Simulation summary

transition-state theory on HSE06-D3(BJ)//r2SCAN+rVV10 gives the reaction NH3(g) → NH2* + H* (dissociative adsorption; NH2 goes to the Ga atom and H to the N atom) at two bonded surface atoms (bare Ga and bare N) on adsorbate-free GaN(10-10) at an in-plane lattice strain of +3.0% (1.40 nm² simulation cell) (remark: r2SCAN+rVV10 missed its lab check on barriers) a log10 of the rate constant of crossing the barrier in s⁻¹ (from the adsorbed state, 700 °C) of 9.8, a log10 of the rate constant of crossing the barrier in s⁻¹ (from the adsorbed state, 900 °C) of 10.4 and a log10 of the rate constant of crossing the barrier in s⁻¹ (from the adsorbed state, 1100 °C) of 10.8.

PBE0-D3(BJ)//ωB97X-D3(BJ) gives the gas-phase dissociative electron attachment e⁻ + Si(NMe2)2(NEtMe) → Si(NMe2)2 + NEtMe⁻ (remark: not checked against measurements) a thermochemical threshold energy at 0 K of 1.52 eV.

DFT-r2SCAN predicts that hexagonal zirconium diboride (ZrB2) in No. 191 (AlB2-type, (11-22)[11-2-3] shear, other stress components relaxed) (remark: past the first instability in r2SCAN) has a volume change (at 21% shear strain) of 0.6 %, a volume change (at 24.5% shear strain) of 1.1 %, a volume change (at 28% shear strain) of 1.8 %, a volume change (at 31.5% shear strain) of 2.5 %, a volume change (at 35% shear strain) of 3.6 % and a volume change (at 38.5% shear strain) of 4.7 %.

harmonic transition-state theory on RPBE//rev-vdW-DF2 predicts that the reaction Ta(N(CH3)2)3(NH2)* → Ta(N(CH3)2)2(NH2)* + N(CH3)2* on N-terminated ε-TaN(10-11) has a log10 of the forward rate constant in s⁻¹ (200 °C) of 10.4, a log10 of the forward rate constant in s⁻¹ (300 °C) of 11.1, a log10 of the forward rate constant in s⁻¹ (400 °C) of 11.5 and a log10 of the backward rate constant in s⁻¹ (300 °C, per site at unit coverages) of -0.5.

LDA on r2SCAN+rVV10 geometries predicts that a TiC(001)/P4mm-KNbO3(001)/TiC(001) capacitor under short-circuit boundary conditions (16 cation planes thick, ending in NbO2 below and KO above, rock-salt TiC strained to fit the film, abrupt single-domain model) (remark: not checked against measurements; the electrode is strained by up to 8.1%; sensitive to the k-mesh; carriers spilled into the film in r2SCAN+rVV10, so barriers and fields reflect a pinned band edge, not the interface; such voltages were far off in lab checks, mostly with the wrong sign) has a built-in voltage (top electron barrier minus bottom, at zero displacement field) of 0.12 V.

PBEsol on rescaled r2SCAN geometries gives a freestanding [111]-oriented nanowire, 1.09 nm in diameter, of cubic PtAl in No. 198 (modeled as a periodic Al27Pt27 cell of 54 atoms) (remark: this method missed its lab check on elements' work functions; partly reconstructed from the ideal cut) a work function of 4.45 eV.

r2SCAN+rVV10 predicts that the etch step *WOF + *F → WOF2(g) (the W is an adatom, and takes F from the terrace) on W(110) with a terrace F density of 0.9 per nm² (in-plane supercell area: 1.13 nm2) (remark: not checked against measurements; a structure isn't fully relaxed; its electronic state is in doubt; the open-shell product is less sure) has a reaction energy (to the separated products) of 5.42 eV, a desorption energy of the gaseous product of 4.53 eV and a desorption energy of the gaseous product (from its lowest adsorbed form found) of 5.05 eV.

DFT-HSE06 predicts that wurtzite ZnO with Li on 25% of the cation sites and B on 25% of the cation sites (stress-free, one quasi-random Zn24Li12B12O48 cell, single domain) (remark: the same calculation in r2SCAN+rVV10 missed its lab check) has a piezoelectric constant d33 of 10.1 pm/V, a piezoelectric constant d31 of -4.9 pm/V, a piezoelectric constant d15 of -6.7 pm/V and a piezoelectric constant d33,f of a clamped film (along c) of 5.46 pm/V.

HSE06 on r2SCAN+rVV10 geometries gives wurtzite Al0.75Sc0.25N carrying Zn on the cation sublattice at 4.17% site occupancy and O on the anion sublattice at 4.17% site occupancy (0 GPa, one Al34Sc12Zn2N46O2 quasirandom supercell, spatially uniform +P to −P switching through P6_3/mmc) (remark: not checked against measurements) a switching barrier of 131.3 meV per formula unit.

RPBE on rescaled r2SCAN geometries gives a freestanding (0001) thin film (t = 2.38 nm) of hexagonal osmium (Os) in No. 194 (thickness of 11 atomic planes) (remark: this method missed its lab check on elements' work functions) a work function of 5.13 eV.

rev-vdW-DF2//r2SCAN+rVV10 predicts that the reaction PH3(g) → PH2* + H* (dissociative adsorption) at two bonded surface atoms (bare Si and bare Si) on otherwise H-terminated Si(110) (1.25 nm² simulation cell) (remark: not checked against measurements) has an adsorption energy before reaction (negative if bound) of -0.97 eV and a reaction energy (from the separated reactants to the product) of -2.21 eV.

DFT-r2SCAN gives an O atom (bonded to 1 In, 1 Ga and 2 Zn; 2.85 Å from the defect) at an O vacancy holding one H (charge -1; as H on metal; the missing O was bonded to 1 Ga and 2 Zn; nearest metals Ga at 1.8 Å, Zn at 2.0 Å, Zn at 2.6 Å, Zn at 3.2 Å and Zn at 3.7 Å) in amorphous In-Ga-Zn oxide (In:Ga:Zn = 1:1:2) (remark: not checked against measurements; a learned potential made the glass; it may ionize in a larger cell; metals trap two of the electrons, and in HSE06 such forms are almost never as stable as charge +1; includes a lasting rearrangement of the glass; without the cell's charged background, about 0.2 eV higher per unit of positive charge; with the core hole its sign may differ) an initial-state O 1s binding-energy shift (relative to its element's mean in the defect-free film) of 0.21 eV and an initial-state O 1s binding-energy shift (relative to the same atom without the defect) of 0.01 eV.

PBE0-D3(BJ)/SMD//B3LYP-D4 gives HF-mediated Si–N bond cleavage in the Si(NH2)2F-NHSiH3 cluster model of SiN_x in water (6 additional explicit H₂O, etchant at 1 mol L⁻¹, associative reaction path) (remark: this method missed its lab check; the change with temperature is unreliable; probably overstates the barrier, as another protonated group would leave first; ωB97M-V's Si-N barriers are far below those from measured etch rates) a log10 of the Eyring rate per bond in s⁻¹ (80 °C, 1 mol/L of etchant) of 4.3.

transition-state theory on HSE06-D3(BJ)//r2SCAN+rVV10 predicts that the reaction WF6 → WF5* + F* at a full inhibitor layer of acetic acid (bound by AcOH + OH* → C2H3O2* + H2O; 3.4 per nm²) on a-SiO2 (4.1 OH/nm²) (1.45 nm² surface unit cell, gas-phase pressure of 10 Pa) (remark: not checked against measurements; one patch of a glass that a learned potential made; other bonds change too; the product can fall back, so it assumes a further step that takes 1 s; the slab has a lower form; with estimated vibrations) has a log10 of the net rate per site in s⁻¹, ignoring competing reactions (250 °C) of -12.6, a log10 of the net rate per site in s⁻¹, ignoring competing reactions (400 °C) of -12.9 and a log10 of the net rate per site in s⁻¹, ignoring competing reactions (550 °C) of -13.2.

a collision-limit estimate on PBE0-D3(BJ) gives the gas-phase reaction Zr(SiCl3)Cl3 → ZrCl3 + SiCl3 (remark: not checked against measurements) a log10 of an upper bound on the high-pressure rate constant in s⁻¹ (200 °C) of -6.5, a log10 of an upper bound on the high-pressure rate constant in s⁻¹ (300 °C) of -1.9 and a log10 of an upper bound on the high-pressure rate constant in s⁻¹ (400 °C) of 1.3.

ωB97M-V//PBE0-D3(BJ) gives the gas-phase reaction W(NtBu)2H(NMe2) → W(NtBu)2 + HNMe2 (remark: not checked against measurements; spin-contaminated) a reaction enthalpy at 298 K of 328.3 kJ/mol, a Gibbs energy of reaction at 298 K and 1 bar of 279 kJ/mol, a Gibbs energy of reaction at 500 K and 1 bar of 243 kJ/mol and a Gibbs energy of reaction at 700 K and 1 bar of 209 kJ/mol.

r2SCAN+rVV10 predicts that a gain peak (mostly the rock of CH3 bonded to N) in the infrared difference spectrum (after less before, reacting groups only, field normal to the surface, 20 cm-1 line width) of the step Ge-H* + SiMe3(NMe2) → Ge-NMe2* + SiHMe3 on hydrogen-terminated germanium (100)-(2×1) with one hydrogen atom at each end of every dimer (slab model with a cell area of 1.3 nm²) (remark: the product may have lower forms) has a harmonic wavenumber of 1149 cm-1.

r2SCAN+rVV10 predicts that the reaction Si-O + NH3 → Si-NH2 + H-O of one molecule with one Si-O bond in borophosphosilicate glass with three B and two P to 14 Si (modelled as Si28B6P4O75) (at one 1.66 Å bond picked for a low transition state, with the attacked Si bonded to 4 O, and the leaving O to 1 P and 1 Si at an angle of 123° to the bond) (remark: the glass is a bond-switching model) has a theoretical gap of the cell at Γ (before the molecule comes) of 5.78 eV, a theoretical gap of the cell at Γ (with the molecule beside it, before it reacts) of 5.71 eV, a theoretical gap of the cell at Γ (at the transition state) of 5.50 eV and a theoretical gap of the cell at Γ (in the product) of 5.03 eV.

rev-vdW-DF2//r2SCAN+rVV10 gives (cyclopentadienyl)tris(dimethylamido)hafnium adsorbed on a full inhibitor layer of ethanol (bound by EtOH + OH* → C2H5O* + H2O; 5.9 per nm²) on amorphous HfO2 with 6.7 OH per nm² (1.19 nm² cell) (remark: not checked against measurements; one patch of a glass that a learned potential made) a molecular adsorption energy (negative if bound) of -0.70 eV.

rev-vdW-DF2 gives the reaction (CH3)2NNH2* + O* → CH3N(CH2)NH2* + OH* on the Ru(0001) surface a C-H distance in the transition state (breaking bond) of 1.45 Å, a H-O distance in the transition state (forming bond) of 1.25 Å, a magnitude of the transition state's imaginary frequency (rigid slab) of 1390 cm-1, a net Bader charge on the adsorbate in the transition state of -0.70 e and a zero-point correction to the forward barrier of -0.16 eV.

LDA on r2SCAN geometries gives slip by 1/6[11-2] on (111) in CdTe in F-43m (in the glide set, with 2×10²⁰ free electrons per cm³) (remark: not checked against measurements) a unstable stacking fault energy (relaxed only along the normal) of 600 mJ/m² and a fault energy after the whole slip (relaxed only along the normal) of 16.3 mJ/m².

binary-encounter-Bethe (BEB) theory on Hartree-Fock orbitals with an ωB97M-V threshold predicts that gaseous RuCl3(NH2) (name: amidotrichlororuthenium) (remark: not checked against measurements; Hartree-Fock's electronic state may differ from DFT's) has an electron-impact ionization rate coefficient (Maxwellian electrons, kT = 2 eV) of 3.3e-16 m³/s, an electron-impact ionization rate coefficient (Maxwellian electrons, kT = 3 eV) of 2.9e-15 m³/s, an electron-impact ionization rate coefficient (Maxwellian electrons, kT = 5 eV) of 2e-14 m³/s and an electron-impact ionization rate coefficient (Maxwellian electrons, kT = 10 eV) of 1.1e-13 m³/s.

rev-vdW-DF2 predicts that an adlayer of atomic N on Si-terminated MnP-type RhSi(011) (axes b < a < c) (1.58 nm² cell) (remark: the surface itself rearranges; at best metastable in rev-vdW-DF2; lies above a mixture of thinner and denser layers in rev-vdW-DF2; the program warned about an electronic state) has a work function (13.3 per nm²) of 5.80 eV and a mean Bader charge per adsorbate (13.3 per nm²) of -1.64 e.

DFT (LDA) predicts that wurtzite Al0.83Sc0.17N with 16.7% Y on the cation sublattice (0 GPa, one Al32Sc8Y8N48 quasirandom supercell, spatially uniform +P to −P switching through P6_3/mmc) has a spontaneous polarization (half the charge switched along c) of 107.1 μC/cm².